First-principles data

Formula & Space group & Case & Method & Remark & Ionization energy [eV] \\
\hline
SmBO3 & Pnma & (011) surface & r2SCAN & 4f levels left out & 5.83 \\
thorium tin oxide (Th3SnO7) & P4/nmm, No. 129 & (001) surface plane & r2SCAN & - & 5.80 \\